First-principles data

- L12 Al<sub>3</sub>Sc, Al-site Fe: PBEsol (remark: not checked against measurements) slope of the formation energy with tensile strain under uniaxial stress along [100] (maximum over orientations) 20 meV/%